We ran r2SCAN+rVV10 on Zr₃Al₃C₅(0001) [P6₃/mmc] on a BAs(111)B [F4̄3m] substrate and found that its shortest interfacial contact distance is 1.37 Å and its interface dipole is -2.31 eV.
We ran DFT-r2SCAN on SrGe₂As₂ (space group P4₂mc, tetragonal) and found that its theoretical density is 5.01 g/cm³, its decomposition energy (negative if stable) is 32 meV per atom and its cohesive energy Ec is 3.62 eV per atom.
We ran r2SCAN+rVV10 on P42/mnm SnO2(100) on P-3m1 HfS2(0001) and found that its separation work is 0.299 J m⁻², its shortest interfacial contact distance is 3.06 Å and its interface dipole is 0.362 eV.
When R-3m YOF(0001) on Fd-3m Si(111) is calculated with r2SCAN+rVV10, the shortest interfacial contact distance is 3.34 Å.
We ran DFT-r2SCAN on the Pb impurity in Cu and found that its stacking-fault energy slope is -6.24 mJ/m² per at.%, its stacking fault energy at zero solute concentration is 51.1 mJ/m² and its solute misfit volume is 14.3 Å3.
We ran r2SCAN+rVV10 with HSE06 band edges on CdS(101̄0) [P6₃mc]/CdCN₂(011̄2) [R3̄m] and found that its VBO (CdS − CdCN₂) is -0.265 eV and its CBO (CdS − CdCN₂) is -1.67 eV.
We ran r2SCAN+rVV10 on MgBr₂(0001) [P3̄m1] on an YCuS₂(100) [Pnma] substrate, lattice match 2 and found that its separation work is 0.163 J m⁻², its shortest interfacial contact distance is 3.34 Å and its interface dipole is -0.103 eV.
When CsY3ThCoNi2C9 (space group Pmn21) is calculated with DFT-r2SCAN, the formation energy per atom is -0.3 eV per atom.
We ran r2SCAN+rVV10 on NaF(100) [Fm3̄m] on a RbNdO₂(0001) [R3̄m] substrate and found that its separation work is 0.142 J m⁻², its shortest interfacial contact distance is 3.07 Å and its interface dipole is -0.0168 eV.
When NaCl(100) [Fm3̄m] on a Cu₂ZnSnS₄(100) [I4̄] substrate is calculated with r2SCAN+rVV10, the separation work is 0.212 J m⁻², the shortest interfacial contact distance is 2.87 Å and the interface dipole is -0.0862 eV.
We ran r2SCAN+rVV10 on CdS(110) [F4̄3m] on a Ba₃MgNb₂O₉(011̄1) [P3̄m1] substrate, lattice match 3 and found that its separation work is 0.584 J m⁻², its shortest interfacial contact distance is 2.26 Å and its interface dipole is 1.21 eV.
When LaOBr(001) [P4/nmm] on a Ba₂SnO₄(001) [I4/mmm] substrate is calculated with r2SCAN+rVV10, the separation work is 0.307 J m⁻², the shortest interfacial contact distance is 3.40 Å and the interface dipole is 0.0776 eV.
We ran r2SCAN+rVV10 on P63/mmc Ti(0001) on Cmcm HfTe5(010) and found that its separation work is 2.60 J m⁻², its shortest interfacial contact distance is 2.59 Å and its contact potential difference Φ(Ti) − Φ(HfTe₅) is 0.0620 eV.
We ran r2SCAN+rVV10 with HSE06 band edges on ZnS(110) [F4̄3m]/CaSnO₃(010) [Pnma] and found that its VBO (ZnS − CaSnO₃) is 1.55 eV and its CBO (ZnS − CaSnO₃) is 0.747 eV.
We ran r2SCAN+rVV10 on TiC(100) [Fm3̄m] on a VH₂(111) [Fm3̄m] substrate and found that its separation work is 1.75 J m⁻², its shortest interfacial contact distance is 1.97 Å and its contact potential difference Φ(TiC) − Φ(VH₂) is 0.0422 eV.
When Fm-3m Mg2Si(110) on Fd-3m Si(110), fit 3 is calculated with r2SCAN+rVV10 with HSE06 band edges, the VBO (Mg₂Si − Si) is 0.169 eV and the CBO (Mg₂Si − Si) is -0.410 eV. In experiments on Mg2Si on Si, the Schottky barrier for electrons is 0.52 eV (heavily doped n-type, annealed 300 C, contact resistivity versus doping).
When I41/a CaZnF4(001) on Pnma CaTiO3(010) is calculated with r2SCAN+rVV10, the separation work is 1.54 J m⁻², the shortest interfacial contact distance is 1.99 Å and the interface dipole is 2.05 eV.
When Ca₄Hf₃GeO₁₂ (space group P1̄, triclinic) is calculated with DFT-r2SCAN, the theoretical band gap is 4.7 eV.
When TiVO₃ (space group R3̄, rhombohedral) (partner: Au(111)) is calculated with DFT-r2SCAN, the adhesion work on the Au(111) surface (r2SCAN meta-GGA) is 1.11 J m⁻², the Wad/W_coh with Au(111) (r2SCAN) is 0.64 and the specific interfacial energy in contact with gold (111) using the r2SCAN functional is 1.30 J m⁻².
We ran r2SCAN+rVV10 with HSE06 band edges on the Co(101̄0) [P6₃/mmc]/NdBO₃(100) [Pnma] contact (remark: this method failed a lab check: a barrier's change between two metals on one substrate; 4f levels left out) and found that its ΦBn is 2.67 eV and its ΦBp is 3.75 eV.
We ran a dielectric-dependent hybrid + spin-orbit coupling on the LaₓBi₁₋ₓAlO₃ (x = 0.5)/NaSbO₃ heterojunction on LaAlO₃(001) and found that its VBO (La₀.₅Bi₀.₅AlO₃ − NaSbO₃) is 1.27 eV, its theoretical bandgap of La₀.₅Bi₀.₅AlO₃ is 4.16 eV and its theoretical bandgap of NaSbO₃ is 4.08 eV.
We ran r2SCAN+rVV10 with HSE06 band edges on MgCl₂(0001) [P3̄m1]/SnS₂(0001) [P3̄m1] and found that its VBO (MgCl₂ − SnS₂) is -1.72 eV and its CBO (MgCl₂ − SnS₂) is 3.00 eV.
We ran r2SCAN+rVV10 on P63/mmc NbSe2(0001) on P6/mmm SrPd5(0001) and found that its separation work is 1.92 J m⁻², its shortest interfacial contact distance is 2.48 Å and its contact potential difference Φ(NbSe₂) − Φ(SrPd₅) is 1.90 eV.
We ran r2SCAN+rVV10 on Ir(111) [Fm3̄m] on a TiSi₂(111) [Fddd] substrate, lattice match 2 and found that its separation work is 4.37 J m⁻², its shortest interfacial contact distance is 2.23 Å and its contact potential difference Φ(Ir) − Φ(TiSi₂) is 1.05 eV.